First-principles data

compound & symmetry & system & method & remark & result \\
\hline
monoclinic hafnium oxide & P21/c & tantalum–barium complex (TaHf–BaHf), net charge -1 e & r2SCAN & such values missed their lab check & initial-state O 1s binding-energy shift from the perfect crystal (one atom 1.3 Å from the defect's centre) -0.15 eV; initial-state O 1s binding-energy shift from the perfect crystal (one atom 1.5 Å from the defect's centre) 0.02 eV; initial-state O 1s binding-energy shift from the perfect crystal (one atom 2.4 Å from the defect's centre) 0.30 eV; initial-state O 1s binding-energy shift from the perfect crystal (one atom 2.6 Å from the defect's centre) -0.12 eV; initial-state O 1s binding-energy shift from the perfect crystal (one atom 2.9 Å from the defect's centre) -0.91 eV; initial-state O 1s binding-energy shift from the perfect crystal (one atom 3.0 Å from the defect's centre) -0.51 eV \\
baddeleyite (zirconia) & - & titanium–hafnium complex (TiZr–HfZr), net charge 0 e & r2SCAN & such values missed their lab check & initial-state O 1s binding-energy shift from the perfect crystal (one atom 3.0 Å from the defect's centre) -0.04 eV; initial-state O 1s binding-energy shift from the perfect crystal (one atom 3.2 Å from the defect's centre) -0.15 eV; initial-state O 1s binding-energy shift from the perfect crystal (one atom 3.5 Å from the defect's centre) -0.04 eV; initial-state O 1s binding-energy shift from the perfect crystal (one atom 3.6 Å from the defect's centre) 0.21 eV; initial-state O 1s binding-energy shift from the perfect crystal (one atom 3.7 Å from the defect's centre) -0.11 eV; initial-state O 1s binding-energy shift from the perfect crystal (one atom 6.0 Å from the defect's centre) 0.09 eV \\
α-alumina & R-3c & oxygen–hafnium complex (O_i–Hf_Al), net charge +1 e & r2SCAN & such values missed their lab check & initial-state O 1s binding-energy shift from the perfect crystal (one atom 1.1 Å from the defect's centre) 2.17 eV; initial-state O 1s binding-energy shift from the perfect crystal (one atom 1.7 Å from the defect's centre) 0.54 eV; initial-state O 1s binding-energy shift from the perfect crystal (one atom 1.9 Å from the defect's centre) 0.58 eV; initial-state O 1s binding-energy shift from the perfect crystal (one atom 2.0 Å from the defect's centre) 0.86 eV; initial-state O 1s binding-energy shift from the perfect crystal (one atom 2.2 Å from the defect's centre) 3.12 eV; initial-state O 1s binding-energy shift from the perfect crystal (one atom 2.7 Å from the defect's centre) 0.54 eV \\
hexagonal germanium dioxide & - & yttrium–aluminum complex (YGe–AlGe), net charge 0 e & r2SCAN & such values missed their lab check & initial-state O 1s binding-energy shift from the perfect crystal (one atom 3.1 Å from the defect's centre) -0.12 eV; initial-state O 1s binding-energy shift from the perfect crystal (one atom 3.2 Å from the defect's centre) -0.94 eV; initial-state O 1s binding-energy shift from the perfect crystal (one atom 3.8 Å from the defect's centre, the lower in value of 2 sorts there) -0.92 eV; initial-state O 1s binding-energy shift from the perfect crystal (one atom 3.8 Å from the defect's centre, the higher in value of 2 sorts there) 0.08 eV; initial-state O 1s binding-energy shift from the perfect crystal (one atom 3.9 Å from the defect's centre, the lower in value of 2 sorts there) 0.31 eV; initial-state O 1s binding-energy shift from the perfect crystal (one atom 3.9 Å from the defect's centre, the higher in value of 2 sorts there) 0.61 eV \\
bixbyite In2O3 & Ia-3 & Hf on In's site next to N on O's site, charge 0, on the In site with 6 O at 2.13 to 2.23 Å & r2SCAN & such values missed their lab check & initial-state O 1s binding-energy shift from the perfect crystal (one atom 3.4 Å from the defect's centre) -0.13 eV; initial-state O 1s binding-energy shift from the perfect crystal (one atom 3.6 Å from the defect's centre, the lower in value of 2 sorts there) -0.25 eV; initial-state O 1s binding-energy shift from the perfect crystal (one atom 3.6 Å from the defect's centre, the higher in value of 2 sorts there) -0.02 eV; initial-state O 1s binding-energy shift from the perfect crystal (one atom 4.4 Å from the defect's centre) -0.12 eV \\
cubic scandium oxide & - & vacancy–fluorine complex (VSc–FO), charge q = -2, host site Sc (CN 6, d(Sc–O) = 2.12 Å) & r2SCAN & such values missed their lab check & initial-state O 1s binding-energy shift from the perfect crystal (mean over 2 atoms 2.4 Å from the defect's centre) -1.02 eV; initial-state O 1s binding-energy shift from the perfect crystal (mean over 2 atoms 2.8 Å from the defect's centre) -1.13 eV; initial-state O 1s binding-energy shift from the perfect crystal (one atom 3.2 Å from the defect's centre, the lower in value of 2 sorts there) -0.36 eV; initial-state O 1s binding-energy shift from the perfect crystal (one atom 3.2 Å from the defect's centre, the higher in value of 2 sorts there) -0.28 eV; initial-state O 1s binding-energy shift from the perfect crystal (one atom 3.4 Å from the defect's centre, the lower in value of 2 sorts there) -0.44 eV; initial-state O 1s binding-energy shift from the perfect crystal (one atom 3.4 Å from the defect's centre, the higher in value of 2 sorts there) -0.34 eV \\